First-principles data

Within transition-state theory on optB88-vdW//r²SCAN+rVV10, H2O adsorbed on a full inhibitor layer of 1,2,4-triazole (bound by triazole + OH* → C2H2N3* + H2O; 3.4 per nm²) on amorphous SiO2 with 4.1 OH per nm² (1.45 nm² cell, gas at 10 Pa) (remark: r2SCAN+rVV10 missed its lab check on layers' densities and losses; one patch of a glass that a learned potential made; the slab has a lower form) is found to have a log10 θeq of the intact molecule at 250 °C, neglecting reactions of -7.4.